First-principles data

r²SCAN+rVV10 run on amorphous SiO2 with 4.1 Si-CH3 per nm², etch step (*O)3Si(CH3) + HF(g) → (*O)3SiF + CH4(g) (HF replacing CH3), at a site where one Si atom starts bonded to O at 1.62, O at 1.64, O at 1.67, C at 1.85 Å, 1.45 nm² cell (remark: may include the release of crowding strain; one patch of a glass that a learned potential made; one site of one small amorphous model) finished: zero-point correction to the reaction energy (from the separated reactants to the separated products) = 0.04 eV
r²SCAN+rVV10 run on clean Si(001)-2×1 with +3.0% in-plane biaxial strain, reaction Te (adatom) + Si (top layer) → Te (top layer) + Si (adatom) (an adatom's exchange into the top layer), 2.51 nm² cell (remark: a bare dimer is flat rather than buckled in some state; on this stretched face a flat dimer may be lower) finished: zero-point correction to the reaction energy = -0.02 eV
r²SCAN+rVV10 run on bare (0001) surface of α-Al2O3, ligand transfer O* + CCl4 → O-CCl3* + Cl*, which hands Cl to a top Al atom (originally bonded to 3 O), 1.37 nm² cell (remark: other bonds change too) finished: zero-point correction to the reaction energy (from the separated reactants to the product) = 0.03 eV
r²SCAN+rVV10 run on amorphous SiOCN with 11% H (modelled as Si40O40N18C10H14), reaction Si-N + H2O → Si-OH + H-N of one molecule with one Si-N bond, at one 1.73 Å bond picked for a low transition state, with the attacked Si bonded to 2 O, 1 N and 1 C, and the leaving N to 3 Si at angles of 107° and 135° to the bond (remark: the glass is a bond-switching model; the attacked bond doesn't fully break) finished: zero-point correction to the reaction energy (from the free gas and the empty glass) = 0.15 eV
r²SCAN+rVV10 run on H-terminated Al0.25Ga0.75N(0001)-(2×2) with N adatoms, reaction Mg(C5H5)2(g) + H* → MgC5H5* + C5H6(g) (exchange with a surface group; the molecule's C atom bonds to the surface group's H atom, and the rest of the molecule stays on the surface) at a surface N adatom, 1.04 nm² cell (remark: one random arrangement of the alloy) finished: zero-point correction to the reaction energy (from the separated reactants to the separated products) = -0.04 eV
r²SCAN+rVV10 run on amorphous InGaZnO4 with 6.9 OH per nm², reaction O-H* + O-ZnEt* → (O)2Zn* + C2H6 (later ligand exchange; following O-H* + ZnEt2 → O-ZnEt* + C2H6; the grafted Zn is bonded to two O of the surface), 1.16 nm² cell (remark: may be largely strain; one patch of a glass that a learned potential made) finished: zero-point correction to the reaction energy (to the separated products) = -0.02 eV
r²SCAN+rVV10 run on Si0.5Ge0.5(100)-(2×1), with one H on each dimer atom, etch step (*Ge)2(*SiH)GeH + Br(g) → (*Ge)2(*SiH)Ge• + HBr(g) (Br• taking H), 1.22 nm² cell (remark: one random arrangement of the alloy; without the halogen atom's spin-orbit coupling) finished: zero-point correction to the reaction energy (from the separated reactants to the separated products) = -0.04 eV
r²SCAN+rVV10 run on Si(100)-(2×1) surface with every surface dimer terminated by one H per atom, etch step (*Si)2(*SiH)SiH + F2(g) → (*Si)(*SiH)SiHF + *SiF (F2 breaking the Si-Si back bond), 1.18 nm² cell finished: zero-point correction to the reaction energy (from the separated reactants to the product) = 0.08 eV
r²SCAN+rVV10 run on hydrogenated amorphous silicon carbonitride (SiCN:H) with 21% H (modelled as Si46N32C26H28), reaction Si-N + NH3 → Si-NH2 + H-N of one molecule with one Si-N bond, at one 1.81 Å bond picked as typical, with the attacked Si bonded to 3 N and 1 C, and the leaving N to 3 Si at angles of 113° and 121° to the bond (remark: the glass is a bond-switching model; other bonds change too; this glass's gap and easiest reactions may be those of defects) finished: zero-point correction to the reaction energy (from the free gas and the empty glass) = 0.16 eV
r²SCAN+rVV10 run on NiO(100) at zero adsorbate coverage, etch step HBr(g) → Br (on 1 Ni) + H (on 1 O) (HBr splitting its H-Br bond, starting over Ni and O), 1.38 nm² cell (remark: no Hubbard U) finished: zero-point correction to the reaction energy (from the separated reactants to the product) = 0.14 eV
r²SCAN+rVV10 run on MgF2(110) surface, ligand transfer F* + SiCl2(CH3)2 → Cl* + SiFCl(CH3)2, which hands Cl to a top Mg atom (originally bonded to 5 F), 1.58 nm² cell (remark: the ligand ends on another atom) finished: zero-point correction to the reaction energy (from the separated reactants to the separated products) = 0.00 eV
r²SCAN+rVV10 run on bare TiC(100), etch step Cl2(g) → 2 Cl (each on 1 Ti) (Cl2 breaking its Cl-Cl bond), 1.21 nm² cell finished: zero-point correction to the reaction energy (from the separated reactants to the product) = 0.02 eV
r²SCAN+rVV10 run on hydroxylated monoclinic ZrO2(-111) with 4.5 bridging OH/nm², reaction O-H* + ZrCp(NMe2)3 → O-Zr(NMe2)3* + CpH (first ligand exchange), 1.33 nm² cell finished: zero-point correction to the reaction energy (from the separated reactants to the separated products) = -0.07 eV
r²SCAN+rVV10 run on surface-fluorinated β-Ga2O3(010), 11.6 F nm⁻², ligand transfer F* + BCl3 → Cl* + BFCl2, which hands Cl to a top Ga atom (originally bonded to 3 F and 2 O; already with 1 Cl in place of as many F), 1.37 nm² cell (remark: the ligand ends on another atom; the surface is metastable, as it has a lower form) finished: zero-point correction to the reaction energy (from the separated reactants to the separated products) = 0.02 eV
r²SCAN+rVV10 run on (01-12) surface of α-AlF3 at its pentacoordinate site, ligand transfer F* + SnCl4 → Cl* + SnFCl3, which hands Cl to a top Al atom (originally bonded to 5 F), 1.92 nm² cell (remark: the ligand ends on another atom) finished: zero-point correction to the reaction energy (from the separated reactants to the separated products) = -0.01 eV
r²SCAN+rVV10 run on OH-covered wurtzite ZnO(0001) with 5.6 bridging OH groups per nm², reaction OH* + EtSH → SEt* + H2O (surface group's replacement), 1.08 nm² cell (remark: the polar slab has an unscreened field; the product isn't quite the equation's) finished: zero-point correction to the reaction energy (from the separated reactants to the separated products) = 0.02 eV